DFT results

| formula | space group | system | method | remark | result |
|---|---|---|---|---|---|
| Cs2SiH6 | #164 | - | HISS+SOC | - | conduction-band effective mass 0.41 m0 |
| Ba2Cu2Cd2S5 | #12 | - | PBEsol | - | compression modulus 48 GPa |
| GdSI | #59 | freestanding sheet, 2-layer-thick film | r2SCAN+D3(BJ) | - | ionization energy 6.83 eV |
| Li2TeS3 | P21/c | - | r2SCAN | doubtful: it includes the strain energy of another functional's geometry | heat of formation -0.81 eV/atom |